First-principles data

Task: estimate the r²SCAN+rVV10 result for a substrate-free HfO2 film 5 cation layers thick, cut parallel to the (101) plane of the tetragonal P42/nmc crystal (Miller indices referred to a 3.6 × 3.6 × 5.2 Å cell, 1 HF adsorbed per 45 Å² surface cell on each side) (remark: not checked against measurements).
Answer: effective coordination number in cation layer 1 (counted from the surface, mean of both faces) 5.9, effective coordination number in cation layer 2 (counted from the surface, mean of both faces) 6.9 and effective coordination number in cation layer 3 (counted from the surface, mean of both faces) 6.9

Task: estimate the r²SCAN+rVV10 result for a slab model of the monoclinic ZrO2 (111) surface (P21/c, free-standing, 6 cation layers) (clean surface) (remark: not checked against measurements).
Answer: effective coordination number in cation layer 1 (counted from the surface, mean of both faces) 5.5, effective coordination number in cation layer 2 (counted from the surface, mean of both faces) 6.7 and effective coordination number in cation layer 3 (counted from the surface, mean of both faces) 6.7